beta-Ge₃N₄ [#176], Pt(Ge) defect, sublattice concentration 1/12 / DD-RSH-CAM / calculated max. energy gap near E_F 2.510 eV / calculated energy gap between occupied and unoccupied states 2.510 eV
Ba₃Sc₂NbO₉ [#164] / DFT-PBEsol / DOS within ~0.4 eV of E_F 0.553 states/eV per atom
GeI₂ [#166], 2D form, number of layers: 2 / DFT (LDA) / CBM effective mass 0.22 mₑ
ordered Ga₀.₅Al₀.₅Sb₀.₅P₀.₅ [#6] / DFT-PBEsol / CBM effective mass 0.08 mₑ